- TaW6Al (space group P4/mmm, no. 123), neutral Al vacancy (VAl), 32-atom cell: r²SCAN density of states within about 0.4 eV of the Fermi level 0.676 states/eV per atom